Calculated properties

HexSH adsorbed on dried amorphous SiO2, with strained, exposed Si and 1.4 free OH per nm², coverage 0.69 per nm², intact by r2SCAN+rVV10 (remark: one small patch, and a learned potential made the glass; the surface is metastable, as it has a lower form) → shortest bond from adsorbate S to surface Si 2.34 Å, largest change in S-C bond length on adsorption 0.011 Å